excess oxygen atom in a-Ru$_{50}$Zr$_{50}$, mean of the per-cell values
functional: r2SCAN on a learned potential's geometries
remark: a learned potential made the glass
average site-to-site jump length along the minimum-barrier percolating pathway: 1.4 Å